Calculated properties

transition-state theory on HSE06-D3(BJ)//r2SCAN+rVV10 run on a-SiO2 slab with 4.1 surface OH per nm², reaction O-H* + Ru(cymene)(chd) → O-Ru(chd)(cymene·H)* (Ru(cymene)(chd) = (1,3-cyclohexadiene)(p-cymene)ruthenium) at a full inhibitor layer of acetic acid (bound by AcOH + OH* → C2H3O2* + H2O; 3.4 per nm²), at a gas pressure of 10 Pa, in a 1.45 nm² simulation cell (remark: not checked against measurements; an unconfirmed saddle; one patch of a glass that a learned potential made; the product can fall back, so it assumes a further step that takes 1 s; the slab has a lower form; with estimated vibrations) finished: log₁₀ of the net reaction rate per surface site (s⁻¹) at 150 °C, side reactions ignored = -34.8, log₁₀ of the net reaction rate per surface site (s⁻¹) at 250 °C, side reactions ignored = -31.3, log₁₀ of the net reaction rate per surface site (s⁻¹) at 350 °C, side reactions ignored = -28.8
CCSD(T)//PBE0-D3(BJ) run on gas-phase reaction Al(iPr-amd)(CH3)2 → Al(CH3)3 + CH3CH(CH3)NCNCH(CH3)CH3, iPr-amd: N,N'-diisopropylacetamidinate (remark: the same calculation in ωB97M-V missed its lab check on main-group barriers; the saddle lies below the separated products; a bond opens before this saddle, over an unknown barrier) finished: ΔH‡(298 K), single step = 252.2 kJ/mol
DFT-PBEsol run on W (space group Im-3m), Be on W's site (remark: this method missed its lab check) finished: change in defect formation energy at -1.5% volumetric strain under hydrostatic deformation = -147 meV, change in defect formation energy at +1.5% volumetric strain under hydrostatic deformation = 132 meV, ΔEf at -2% biaxial strain in the (110) plane = -274 meV, ΔEf at +2% biaxial strain in the (110) plane = 164 meV, ΔEf at -1% strain under uniaxial stress along [100] = -51 meV, ΔEf at +1% strain under uniaxial stress along [100] = 33 meV
transition-state theory on r2SCAN+rVV10 run on HfO2 (amorphous, 6.7 surface F per nm²), reaction F* + SiMe3(NMe2) → NMe2* + SiMe3F (SiMe3(NMe2) = (dimethylamino)trimethylsilane), at a gas pressure of 10 Pa, in a 1.19 nm² simulation cell (remark: this method missed its lab check on sticking probabilities; one patch of a glass that a learned potential made; the slab has a lower form) finished: log₁₀ of the net reaction rate per surface site (s⁻¹) at 150 °C, side reactions ignored = -5.9, log₁₀ of the net reaction rate per surface site (s⁻¹) at 250 °C, side reactions ignored = -3.8, log₁₀ of the net reaction rate per surface site (s⁻¹) at 350 °C, side reactions ignored = -3.5, log₁₀ of the net reaction rate per surface site (s⁻¹) at 450 °C, side reactions ignored = -3.3
RPBE//r2SCAN+rVV10 run on clean (2×2) adatom-reconstructed Si(111) surface, with rest atoms, after uptake of 1.3 H atoms/nm², reaction 1/2 H2(g) → H(surface), 1.53 nm^2 surface supercell (remark: r2SCAN+rVV10 missed its lab check on metals) finished: ΔEr averaged over coverage from 0 to this value = -0.74 eV
r2SCAN+rVV10 run on perovskite SrHfO3:Ca (6 Ca_Sr per 8 f.u.), one quasirandom arrangement, vanishing stress tensor, sp. gr. P21/m (remark: not checked against measurements) finished: maximum O displacement from the ideal position = 0.62 Å
DFT (r2SCAN) run on amorphous InGaZnO4 of low density (5.24 g/cm³), O atom (bonded to 1 In, 1 Ga and 1 Zn; 2.77 Å from the defect) at an O vacancy holding one H (charge +1; as H on metal; the missing O was bonded to 2 Ga and 2 Zn; nearest metals Ga at 1.8 Å, Ga at 1.9 Å, Zn at 2.6 Å, Zn at 3.3 Å and Zn at 3.6 Å) (remark: not checked against measurements; a learned potential made the glass; without the cell's charged background, about 0.2 eV higher per unit of positive charge; with the core hole its sign may differ) finished: ΔEB(O 1s, initial state) with respect to the pristine-film O average = 0.29 eV, initial-state contribution to the O 1s binding energy shift, referenced to the same atom with no defect present = 0.04 eV
RPBE//rev-vdW-DF2 run on the reaction (Cp)* → cyclo[CCHCHCHCH]* + H* on Si-terminated ZrSi2(021) (axes c < a < b) finished: activation energy from the adsorbed reactant = 0.96 eV
ωB97M-V/C-PCM//B3LYP-D4 run on the aqueous oxidation of the Si-H bond of SiH(GeH3)2-H (a cluster model of SiGe) by HO2⁻, 3 further explicit waters, etchant at 1 mol/L, multistep oxidation (remark: this method missed its lab check) finished: G(reactant complex) − G(separated reactants) at 25 °C = 30.8 kJ/mol, ΔG‡(TS1) vs. separated reactants (Si–O formation, 25 °C) = 24.1 kJ/mol, G(adduct intermediate) − G(separated reactants) at 25 °C = 5.9 kJ/mol, G_rel of TS2 (H–O formation + Si–H scission + O–O scission + H transfer, 25 °C, zero at isolated reactants) = 78.8 kJ/mol, ΔGPC relative to isolated reactants (T = 25 °C) = -414.5 kJ/mol
r2SCAN+rVV10 run on Be/Ta co-substituted anatase TiO2 with 1 Be and 2 Ta on the Ti sublattice per 8 f.u., most stable configuration found, fully relaxed cell, P1 symmetry (remark: not checked against measurements) finished: min(a, b, c) = 3.780 Å, length of the second-longest cell vector = 3.811 Å, longest lattice parameter = 9.641 Å, unit-cell volume per formula unit (V/Z) = 34.72 Å3, largest deviation of an atom from its ideal position = 0.83 Å
PBEsol (partly with r2SCAN force constants) + T-matrix and Boltzmann transport run on BN (space group F-43m), Ti on B's site, charge +1, no free-carrier scattering, 1e20 defects/cm³ (remark: the same calculation in r2SCAN missed its lab check on dopants that give free carriers; from a small supercell, whose images affect the defect strongly) finished: average phonon-defect relaxation rate 1/τ at 3 THz, mass mismatch only = 0.24 ns⁻¹, average phonon-defect relaxation rate 1/τ at 4 THz, mass mismatch only = 0.87 ns⁻¹, average phonon-defect relaxation rate 1/τ at 6 THz, mass mismatch only = 7.2 ns⁻¹, average phonon-defect relaxation rate 1/τ at 8 THz, mass mismatch only = 56 ns⁻¹, average phonon-defect relaxation rate 1/τ at 12 THz, mass mismatch only = 180 ns⁻¹, average phonon-defect relaxation rate 1/τ at 16 THz, mass mismatch only = 74 ns⁻¹
LC-ωPBE-D3(BJ)/SMD//B3LYP-D4 with no outer waters run on C6H4N3⁻ binding to [Cu(H2O)4]⁺ in water to give [Cu(C6H4N3)(H2O)] with release of 3 H2O, ligand, in any protonation state: benzotriazole (remark: the same calculation in ωB97M-V/SMD missed its lab check; the method's mean absolute error on like measurements is 8.8 log units) finished: common logarithm of the equilibrium binding constant at 25 °C = 14.4
LC-ωPBE-D3(BJ)/SMD//B3LYP-D4 run on the aqueous cleavage of the Y-O bond of YF2(H2O)-OY(OH)2(H2O) (a cluster model of Y2O3) by HF2⁻, 3 further explicit waters, etchant at 1 mol/L, a path on which the metal first binds the new group (remark: this method missed its lab check; the change with temperature is unreliable; rough, as its top isn't a saddle; the metal has fewer neighbors than in many solids, so may react far more easily than its film; the metal may hold too few waters; ωB97M-V's barriers on metals are below measured ones; forms with a further bridge, which can be much lower, were left out) finished: log10 of the Eyring rate constant per bond (s⁻¹) at 80 °C and 1 M etchant = 7.5
r2SCAN+rVV10 run on supported Ir_2 cluster on bare β-phase Si3N4(0001), lowest-energy non-flat-lying structure (remark: the surface is metastable, as it has a lower form) finished: minimum intra-cluster Ir-Ir bond length = 2.28 Å, shortest adsorbate–N(surface) distance = 2.06 Å, sum of the Bader charges of the cluster atoms = -0.13 e, Σm_Hirshfeld over the cluster atoms (spin only) = 3.8 μB, cluster–support adhesion energy, E_adh (gas-phase cluster fixed in the adsorbed geometry as reference, positive for binding) = 4.72 eV
r2SCAN+rVV10//rev-vdW-DF2 run on Mo(cyclo[C(CHCH3)CHCHCHCHCH])(PhEt) adsorbed on Mo(110) precovered with 9.1 O per nm², 1.75 nm² cell, PhEt: ethylbenzene (remark: the same calculation in rev-vdW-DF2 missed its lab check on clean surfaces) finished: formation energy with Mo(s), CH4(g) and H2(g) as reference states = 15.15 eV
RPBE on rescaled r2SCAN geometries run on Ru (space group P63/mmc, #194), self-supporting film (orientation (0001), thickness 2.99 nm), 14 ML, T = 300 K, I ∥ [1-100] (remark: not checked against measurements) finished: ballistic conductance normalised to width = 56.3 G₀/nm, specific ballistic conductance Gb/A = 1.45 ×10¹⁵ S/m², area-normalized ballistic conductance relative to bulk = 1.05, electrical conductivity normalized to the bulk value for the same constant relaxation time = 0.920
r2SCAN+rVV10 run on substrate-free ZrO2 film 5 cation layers thick, cut parallel to the (-111) plane of the monoclinic P21/c crystal, bare 1×2 slab (remark: not checked against measurements; the k-mesh can miss a band edge) finished: bulk-referenced electron affinity (average of the two surfaces) = 3.01 eV
DFT (r2SCAN) run on Al at the Rh Σ3 (112)[1-10] symmetric tilt GB (fcc), replacing rhodium 0.5 Å from the grain-boundary plane, one solute atom for every 0.71 nm² (remark: this method missed its lab check) finished: segregation energy relative to a substitutional site in bulk Rh (negative = favorable segregation) = 0.03 eV
RPBE run on Cu adatom on Co(0001) (remark: the same calculation in r2SCAN+rVV10 missed its lab check on barriers) finished: ΔE_hop, easy direction = 0.060 eV
DFT-PBEsol run on diffusion of the interstitial C along the (112)[1-10] symmetric tilt grain boundary in C11b WSi2 (remark: not checked against measurements) finished: [1-10] migration barrier = 1.82 eV, [11-1] migration barrier = 1.52 eV, minimum migration barrier over directions, relative to the bulk value = 0.60 eV, migration barrier in the easiest direction minus the bulk's, plus the segregation energy = -1.71 eV
DFT-PBEsol run on Si2Ti (space group Fddd, #70), C54 phase, b < a < c, uniaxial tension along [011], all other stress components relaxed finished: tensile Cauchy stress σ at a strain of 1% = 3.31 GPa, tensile Cauchy stress σ at a strain of 2.5% = 7.86 GPa, tensile Cauchy stress σ at a strain of 5% = 14.1 GPa, tensile Cauchy stress σ at a strain of 7.5% = 19.4 GPa, tensile Cauchy stress σ at a strain of 10% = 23.5 GPa
LAK run on F on O's site in a stack of amorphous HfO2 between Ru(0001) electrodes, 9.1 Å from the electrode's outer plane at interface 1, in the amorphous HfO2, at a site bonded to 3 Hf, 10.5×10¹³ per cm² (remark: one site in one model) finished: charge state at the electrode Fermi level = 1 e, defect-induced gain in Bader electrons of the electrode = 0.40, QTAIM atomic charge of F = -0.81 e
a collision-limit estimate on CCSD(T)//PBE0-D3(BJ) run on gas-phase reaction SnMeF3 → SnF3 + Me (remark: not checked against measurements) finished: upper-limit estimate of log10(k∞ / s⁻¹) at T = 200 °C = -15.7, upper-limit estimate of log10(k∞ / s⁻¹) at T = 300 °C = -9.8, upper-limit estimate of log10(k∞ / s⁻¹) at T = 400 °C = -5.6
r2SCAN+rVV10 run on tetragonal (P42/nmc) Hf0.5Zr0.5O2 with Ca on 9.38% of the cation sites and compensating vacancies on 4.69% of the O sites, stress-free, one quasi-random Zr15Hf14Ca3O61 cell (remark: the tetragonal cell is distorted, and is tetragonal only on average; nearer to cubic than to tetragonal) finished: effective coordination number of oxygen = 3.5, mean bond distance of O to its bonded neighbours = 2.152 Å